formula & space group & system & functional & remark & result \\
\hline
Sr2PtH6 & Cmce & (110) surface, 5.1 Å film & HSE & - & surface formation energy 0.57 J/m² \\
AuCoS2 & P2/c & (010) surface, 16.6 Å film & HSE & - & calculated lowest direct bandgap 0.744 eV \\
Mg$_{3}$In$_{2}$SnO$_{8}$ & Cm, #8 & neutral oxygen-site vacancy (site 6 of 8), 28-atom cell, from the pure elements & TM & doubtful: it includes the strain energy of another functional's geometry & defect formation enthalpy ΔH$_{f}$ 3.81 eV \\
Ru$_{6}$Ta$_{3}$Mo$_{3}$Ni$_{4}$ & Fmm2, #42 & - & MACE-MPA-0 (machine-learned potential) & - & atomic volume 14.1 Å³ per atom \\
Zr2Nb2CN & P4mm & neutral Zr vacancy (next to 1 N), 24-atom cell, from the pure elements & GGA-PBEsol & - & defect formation enthalpy ΔH$_{f}$ 2.90 eV \\
Ba$_{4}$SbBiO & I4mm, #107 & sulfur on the antimony site, 1 in 5 & GGA-PBEsol & doubtful & substitution energy -0.83 eV \\
ThCo$_{9}$Si$_{2}$ & I4$_{1}$/amd, #141 & neutral cobalt-site vacancy (10-fold site), 24-atom cell & r2SCAN+rVV10 & - & density of states N(E) averaged over approximately E$_{F}$ ± 0.4 eV 0.956 states/eV per atom; near-E$_{F}$ spin polarization -47.91 %; net μ$_{spin}$ per cell 22.61 μ_B; largest on-site spin moment 1.679 μ_B \\
(101) ScMo$_{2}$Al$_{4}$ surface & I4/mmm, #139 & 12.3 Å film & r²SCAN & - & surface formation energy 1.88 J/m² \\
Nb$_{2}$O$_{5}$ & P$\bar{1}$, #2 & nickel on the niobium site, 1 in 8 & HISS & - & calculated ε(lowest unoccupied) − ε(highest occupied) 1.494 eV; net μ$_{spin}$ per cell 3 μ_B; largest on-site spin moment 1.419 μ_B \\
LaIrSbO & P4/nmm, #129 & neutral iridium on the lanthanum site, 32-atom cell, from the pure elements & r²SCAN & - & defect formation enthalpy ΔH$_{f}$ 6.98 eV \\
Ni2AgCu5 & Pmm2 & (110) surface, 6.2 Å film & HSE & - & E$_{vac}$ − E$_{F}$ 4.61 eV \\
Sc$_{2}$Fe$_{3}$Ir & R$\bar{3}$m, #166 & neutral iron-site vacancy, 24-atom cell, from the pure elements & r²SCAN & - & defect formation enthalpy ΔH$_{f}$ 2.55 eV \\
MgZrSb$_{2}$ & P$\bar{3}$m1, #164 & - & PET-OMat-S (machine-learned potential) & without LO-TO splitting & highest optical phonon frequency at Γ 237 1/cm \\
Tl2SeBr6 & I4/m & - & PET-OMat-S (machine-learned potential) & without LO-TO splitting & highest optical phonon frequency at Γ 204 1/cm \\
ZrSnSe$_{4}$ & - & neutral selenium-site vacancy (site 1 of 3) in a sheet, 36-atom cell & r²SCAN & - & calculated largest energy gap near the Fermi level 0.630 eV; calculated ε(lowest unoccupied) − ε(highest occupied) 0.000 eV \\
Y$_{2}$SiSe & P4/mmm, #123 & neutral boron interstitial, 32-atom cell & HSE & - & density of states N(E) averaged over approximately E$_{F}$ ± 0.4 eV 0.204 states/eV per atom \\
(11$\bar{2}$0) CsYSnCl$_{6}$ surface & P312, #149 & 3.6 Å film & HSE & doubtful: it includes the strain energy of another functional's geometry & surface formation energy 0.16 J/m² \\
ScCu$_{4}$Ga$_{3}$O$_{8}$ & P2/m, #10 & aluminum on the gallium site (site 3 of 3), 1 in 6 & r2SCAN+D3(BJ)-ATM & - & calculated largest energy gap near the Fermi level 1.594 eV; calculated ε(lowest unoccupied) − ε(highest occupied) 1.594 eV \\
VNiP & P$\bar{6}$2m, #189 & oxygen on the phosphorus site (3-fold site), 1 in 9 & MGGAC & - & density of states N(E) averaged over approximately E$_{F}$ ± 0.4 eV 0.880 states/eV per atom \\
sulvanite-type Cu$_{3}$VTe$_{4}$ & - & tungsten on the vanadium site, 1 in 4 & r²SCAN & - & substitution energy 2.00 eV \\
YSc2N3 & P4/nmm & (100) surface, 9.8 Å film & HSE & - & calculated energy gap 1.42 eV \\
(100) MnFe$_{7}$ surface & I4/mmm, #139 & 9.9 Å film & GGA-PBEsol & - & surface formation energy 2.99 J/m² \\
V$_{3}$Ru & Cmcm, #63 & - & WC & - & density of states N(E) averaged over approximately E$_{F}$ ± 0.2 eV 0.568 states/eV per atom \\
monoclinic Sc$_{2}$O$_{3}$ & - & selenium on the oxygen site (site 3 of 5), 1 in 27 & LDA & doubtful: it includes the strain energy of another functional's geometry & substitution energy 6.09 eV \\
V$_{7}$Mo$_{2}$ & C2/m, #12 & - & r²SCAN & - & density of states N(E) averaged over approximately E$_{F}$ ± 0.2 eV 1.305 states/eV per atom \\
(010) Ni$_{3}$Cu surface & C2/m, #12 & 6.2 Å film & HSE & doubtful: it includes the strain energy of another functional's geometry & surface formation energy 1.38 J/m² \\
KYIn$_{2}$I$_{6}$ & R3, #146 & neutral iodine-site vacancy (4-fold site), 30-atom cell & WC & - & net μ$_{spin}$ per cell 1 μ_B; largest on-site spin moment 0.366 μ_B \\
Mg3Zn2 & Immm & (100) surface, 8.8 Å film & r2SCAN+D3(BJ) & - & surface formation energy 1.13 J/m² \\
Hg2ZnSTe2 & P3m1 & (11-20) surface, 8.7 Å film & HSEsol & - & ionization potential (IP) 5.79 eV \\
Ca$_{2}$MnBr$_{6}$ & - & neutral calcium-site vacancy in a sheet, 27-atom cell & GGA-PBEsol & - & CBM depth below vacuum 5.99 eV \\
barium gold nitride Ba2AuN & #166 & substitutional Ge impurity at the N site, 1/13 substitution & HSE06+SOC & - & net μ$_{spin}$ per cell 0.989 μ_B; largest on-site spin moment 0.268 μ_B; max. abs. orbital moment on a single atom 0.001 μ_B \\
ZnVF$_{5}$ & C2/c, #15 & - & PBEsol+DMFT & - & maximum dynamically screened moment of a d shell in the paramagnetic state 1.966 μ_B; highest instantaneous on-site magnetic moment of the d electrons 2.083 μ_B \\